TaRhCo4 [F-43m], Sc substituting for Ta, 1 in 4; optB86b-vdW; DOS within ~0.4 eV of E_F: 1.363 states/eV per atom; spin polarisation in the vicinity of the Fermi level: -57.69 %; net magnetic moment of the simulation cell (spin only): 23.47 μ_B; max. atomic spin moment m_s: 1.435 μ_B
Sn2Si6C7Ge [R3m], neutral V(Sn) defect (site 1 of 2), periodic cell with 48 atoms; DFT-HSE06; DOS within ~0.4 eV of E_F: 0.120 states/eV per atom
HfGe [Fm-3m], As(Ge) defect, site fraction 1/16; DFT-PBEsol; DOS within ~0.4 eV of E_F: 0.281 states/eV per atom
Ni5O8 [R-3m], neutral O interstitial, 26-atom cell; r2SCAN+rVV10; DOS within ~0.4 eV of E_F: 0.203 states/eV per atom; spin polarisation in the vicinity of the Fermi level: 67.32 %; net magnetic moment of the simulation cell (spin only): 7.998 μ_B; max. atomic spin moment m_s: 1.675 μ_B
La8As3PSe4 [R-3m], Hf(La) defect (next to 2 As, 1 P and 3 Se), site fraction 1/16; HISS; DOS within ~0.4 eV of E_F: 0.341 states/eV per atom
Rh5Ge7 [I4mm], neutral Ge vacancy (site 3 of 3), 36-atom cell; DFT-r2SCAN; DOS within ~0.4 eV of E_F: 0.413 states/eV per atom
Y2Rh3Si [R-3m], neutral Si-on-Rh antisite, 24-atom cell; DFT-PBEsol; DOS within ~0.4 eV of E_F: 0.515 states/eV per atom
Y2Sc2Ge2N [I4/mmm], neutral C(i) defect, periodic cell with 35 atoms; r2SCAN-L; DOS within ~0.4 eV of E_F: 0.501 states/eV per atom
HfTaSe2Te2 [P2/m], Bi substituting for Hf, 1 in 4; rVV10; DOS within ~0.4 eV of E_F: 0.440 states/eV per atom
Ca3Hg2As4 [C2/m]; rev-vdW-DF2; DOS within ~0.4 eV of E_F: 0.140 states/eV per atom
FeSnPb [Ima2]; DFT-r2SCAN; DOS within ~0.4 eV of E_F: 0.579 states/eV per atom; spin polarisation in the vicinity of the Fermi level: -36.00 %; max. atomic spin moment m_s: 2.894 μ_B
Cu5Si2S7 [P1], Cd(Cu) defect (site 3 of 3), site fraction 1/10; DFT-HSE06; DOS within ~0.4 eV of E_F: 0.283 states/eV per atom